DFT results

- adsorbate-free β-Si₃N₄(0001), surface N atom (bonded to 2 Si, and to Zr of the adsorbate; 0.2 Å below the adsorbate-free surface's top heavy atom; one of 3 alike) beside intact adsorbed Zr(NMe2)4, adsorbed at an areal density of 0.67/nm²: r2SCAN+rVV10 (remark: the surface is metastable, as it has a lower form; partly dissociated, with a bond stretched by over 18%) minimum bond distance r_min(N–Si) 1.69 Å, d_max(N–Si) 1.74 Å, substrate–adsorbate bond distance d(N–Zr) 2.36 Å